Formula; Space group; Functional; Remark; Mixing energy relative to Ca3Zn4 and Ca3Cd4 in the Immm structure [meV atom⁻¹]
orthorhombic Ca3 Cd2 Zn2; No. 71; r2SCAN+D4; doubtful: it includes the strain energy of another functional's geometry; -1.371